First-principles data

harmonic transition-state theory on r²SCAN+rVV10//rev-vdW-DF2 run on the reaction Mo((CH3)3CN)2Cl2* → Mo((CH3)3CN)2Cl* + Cl* on Mo(110) precovered with 11.4 Si per nm², 1.75 nm² cell (remark: the same calculation in rev-vdW-DF2 missed its lab check on clean surfaces' barriers; the surface itself rearranges; may be too fast, as any rise to the separated fragments isn't counted) finished: log10 of the reactive sticking coefficient at 300 °C = 0.0